First-principles data

α-Al2O3, interstitial Cu, charge +3, spin 1, about S6 symmetry, nucleus: Al with 6 O at 1.80 to 1.98 Å, 2.28 Å from the atom with the most spin, mean of 2 alike by r²SCAN on HSE06 geometries -> ²⁷Al quadrupolar coupling constant -0.76 MHz, local spin population from Voronoi analysis -0.005 electrons
wurtzite AlN [#186], Ge substitutional on N, charge +2, spin 3/2, about C3v symmetry, nucleus: Al with 3 N at 1.84 Å and 1 Ge at 2.40 Å, 2.4 Å from the atom with the most spin, mean of 3 alike by r²SCAN on HSE06 geometries -> ²⁷Al quadrupolar coupling constant 16.3 MHz, local spin population from Voronoi analysis 0.157 electrons